Calculated properties

PET-OMat-S+D3(BJ) (machine-learned potential) gives LiTaOsSi in F-43m a VRH shear modulus G of 109.4 GPa, a Young's modulus E in the Hill approximation of 280.2 GPa, a second-order elastic constant C11 of 302.0 GPa, a second-order elastic constant C12 of 168.5 GPa, a second-order elastic constant C44 of 152.3 GPa and a Poisson's ratio (Voigt–Reuss–Hill average) of 0.281.
SevenNet-0 (machine-learned potential) gives BaRuNiGe2 in I-4m2 (remark: doubtful: it relaxed to a cell whose proportions differ from the given one's by over 8%) a VRH shear modulus G of 21.99 GPa, a Young's modulus E in the Hill approximation of 58.61 GPa, a second-order elastic constant C11 of 105.0 GPa, a second-order elastic constant C12 of 44.97 GPa, a second-order elastic constant C13 of 47.44 GPa and a second-order elastic constant C33 of 59.41 GPa.
DFT (PBEsol) predicts that Ti4AuInC2 in P-6m2 has a VRH shear modulus G of 78.70 GPa, a Young's modulus E in the Hill approximation of 201.9 GPa, a second-order elastic constant C11 of 276.3 GPa, a second-order elastic constant C12 of 112.5 GPa, a second-order elastic constant C13 of 82.38 GPa and a second-order elastic constant C33 of 288.4 GPa.
DFT (PBEsol) gives cotunnite-type lead(II) bromide in Pnma (at a pressure of 4 GPa) a VRH shear modulus G of 14.61 GPa, a Young's modulus E in the Hill approximation of 39.98 GPa, a Poisson's ratio (Voigt–Reuss–Hill average) of 0.368, a longitudinal wave speed c_L in a polycrystal of 3.024 km/s and an aggregate shear-wave velocity V_S of 1.383 km/s.
DFT (PBEsol) gives CsNCO in R3m a VRH shear modulus G of 3.20 GPa, a Young's modulus E in the Hill approximation of 8.93 GPa, a second-order elastic constant C11 of 17.63 GPa, a second-order elastic constant C12 of 9.43 GPa and a second-order elastic constant C13 of 12.60 GPa.
DFT (PBEsol) predicts that TlNaAg2Se2 in P-3m1 has a VRH shear modulus G of 15.09 GPa, a Young's modulus E in the Hill approximation of 39.94 GPa, a second-order elastic constant C11 of 91.42 GPa, a second-order elastic constant C12 of 57.23 GPa, a second-order elastic constant C13 of 23.36 GPa and a second-order elastic constant C33 of 29.49 GPa.
MACE-MPA-0 (machine-learned potential) gives Cs2NaAuO in P4/mmm a VRH shear modulus G of 8.96 GPa, a Young's modulus E in the Hill approximation of 22.88 GPa, a second-order elastic constant C11 of 27.50 GPa, a second-order elastic constant C12 of 8.61 GPa, a second-order elastic constant C13 of 9.37 GPa and a second-order elastic constant C33 of 49.41 GPa.
PET-OMAD-S (machine-learned potential) gives ZrTiMo in P3m1 a VRH shear modulus G of 29.67 GPa, a Young's modulus E in the Hill approximation of 82.63 GPa, a second-order elastic constant C11 of 169.0 GPa, a second-order elastic constant C12 of 138.0 GPa, a second-order elastic constant C13 of 99.55 GPa and a second-order elastic constant C33 of 152.5 GPa.
DFT (PBEsol) predicts that BeAg2GeO4 in I-4 has a VRH shear modulus G of 20.99 GPa, a Young's modulus E in the Hill approximation of 59.74 GPa, a second-order elastic constant C11 of 179.3 GPa, a second-order elastic constant C12 of 123.5 GPa, a second-order elastic constant C13 of 110.8 GPa and a second-order elastic constant C33 of 139.6 GPa.
MACE-MPA-0 (machine-learned potential) gives LaOsH6 in R-3m (remark: doubtful: it relaxed to a cell whose proportions differ from the given one's by over 8%) a VRH shear modulus G of 24.70 GPa, a Young's modulus E in the Hill approximation of 65.43 GPa, a second-order elastic constant C11 of 130.1 GPa, a second-order elastic constant C12 of 37.74 GPa, a second-order elastic constant C13 of 26.07 GPa and a second-order elastic constant C33 of 120.8 GPa.
MACE-MPA-0 (machine-learned potential) predicts that FeRhCu4 in Amm2 has a VRH shear modulus G of 48.18 GPa, a Young's modulus E in the Hill approximation of 130.9 GPa, a Poisson's ratio (Voigt–Reuss–Hill average) of 0.359, a longitudinal wave speed c_L in a polycrystal of 4.903 km/s, an aggregate shear-wave velocity V_S of 2.300 km/s and a Θ_D (elastic) of 331.7 K.
MACE-MPA-0 (machine-learned potential) gives CsKLi2O2 in Cm a VRH shear modulus G of 8.69 GPa, a Young's modulus E in the Hill approximation of 23.53 GPa, a Poisson's ratio (Voigt–Reuss–Hill average) of 0.353, a longitudinal wave speed c_L in a polycrystal of 3.475 km/s, an aggregate shear-wave velocity V_S of 1.655 km/s and a Θ_D (elastic) of 207.7 K.
PET-OMat-S (machine-learned potential) predicts that In5Al3P4Sb4 in R3m has a VRH shear modulus G of 24.50 GPa, a Young's modulus E in the Hill approximation of 63.09 GPa, a second-order elastic constant C11 of 84.36 GPa, a second-order elastic constant C12 of 31.51 GPa, a second-order elastic constant C13 of 28.90 GPa and a second-order elastic constant C33 of 99.13 GPa.
DFT (PBEsol) predicts that In3Ga3SbAs5 in Pmm2 has a VRH shear modulus G of 30.77 GPa, a Young's modulus E in the Hill approximation of 78.47 GPa, a Poisson's ratio (Voigt–Reuss–Hill average) of 0.275, a Vickers hardness (empirical model) of 4.647 GPa, a longitudinal wave speed c_L in a polycrystal of 4.238 km/s and an aggregate shear-wave velocity V_S of 2.361 km/s.
DFT (PBEsol) predicts that SrInGaSnO6 in R3 has a VRH shear modulus G of 56.05 GPa, a Young's modulus E in the Hill approximation of 148.9 GPa, a second-order elastic constant C11 of 253.9 GPa, a second-order elastic constant C12 of 130.8 GPa and a second-order elastic constant C13 of 84.15 GPa.
SevenNet-0 (machine-learned potential) gives Ti2CSb in P6_3/mmc a VRH shear modulus G of 53.19 GPa, a Young's modulus E in the Hill approximation of 141.5 GPa, a second-order elastic constant C11 of 221.2 GPa, a second-order elastic constant C12 of 125.2 GPa, a second-order elastic constant C13 of 91.56 GPa and a second-order elastic constant C33 of 196.1 GPa.